First-principles data

a lone Fe adatom at a square-microfaceted A step on Pd(111) was studied in transition-state theory on r2SCAN+rVV10 with PBEsol's prefactor (remark: this method missed its lab check on barriers; the adatom is metastable, as it's lower once it enters or rearranges the surface; the slab's magnetism may be an artefact; only a scale, as the barrier is under 3 kT), where its terrace hopping rate per path at 250 °C equals 2.2e+11 s⁻¹ and its terrace hopping rate per path at 400 °C equals 4e+11 s⁻¹. Within rev-vdW-DF2, a single GaSe-type AlS layer on a single PtS2 layer in parallel orientation and AbC BccB registry (registry given bottom first, anions in caps, strained to a shared lattice constant a) (remark: not checked against measurements) is found to have a vacuum-aligned VBM (upper-side vacuum) of -6.128 eV and a CBM vs. vacuum (top surface) of -4.653 eV.